According to GGA-PBEsol, NiMnF4 (Cmmm) has a theoretical E_g of 0.52 eV.